First-principles data

formula & space group & system & functional & remark & result \\
\hline
Y3ONS2 & C2/m & missing S atom (V_S), 4i site, fractional coordinates 0.22, 0, 0.15, growth regime where this defect forms most readily & r2SCAN with HSE06 band edges & further charges may be stable & formation energy at the VBM for charge state +1 -0.67 eV \\
RbZn4B3O9 & P2/c & interstitial Rb (Rb_i), at the chemical potential limit most favorable to the defect & r2SCAN with HSE06 band edges & further charges may be stable & formation energy at the VBM for charge state +1 -1.10 eV \\
ordered Ga0.875Al0.125P & F-43m & interstitial Ga (Ga_i), at the chemical potential limit most favorable to the defect & r2SCAN with HSE06 band edges & further charges may be stable & formation energy at the VBM for charge state +3 0.86 eV \\
Ba2BN2F & Pnma & F on the N site (F_N), 4c site (0.31, 0.25, 0.74), most favorable growth conditions for this defect & r2SCAN with HSE06 band edges & - & formation energy at the VBM for charge state +2 -0.40 eV; formation energy at the VBM for charge state +1 0.85 eV \\
YOF & Pnma & S on F's site, in the growth that favours it most & r2SCAN with HSE06 band edges & further charges may be stable & formation energy at the VBM for charge state +2 -0.47 eV; formation energy at the VBM for charge state +1 0.33 eV \\
Zr3La4O12 & P1 & Hf atom occupying a La lattice site (Hf_La), 1a site at x = 0.56, y = 0.09, z = 0.26, growth conditions giving the lowest defect formation energy & r2SCAN with HSE06 band edges & - & formation energy at the VBM for charge state 0 0.87 eV \\
beta-MoMgO4 & - & Nb atom occupying a Mo lattice site (Nb_Mo), 4i site, fractional coordinates 0.27, 0, 0.91, growth regime where this defect forms most readily & r2SCAN with HSE06 band edges & - & formation energy at the VBM for charge state +2 0.02 eV; formation energy at the VBM for charge state 0 2.12 eV; formation energy at the VBM for charge state -1 4.12 eV \\
ordered Cd0.25Zn0.75Se & Amm2 & Gd atom occupying a Cd lattice site (Gd_Cd), at the chemical potential limit most favorable to the defect & r2SCAN+rVV10 with HSE06 band edges & - & formation energy at the VBM for charge state +1 0.18 eV; formation energy at the VBM for charge state 0 2.19 eV \\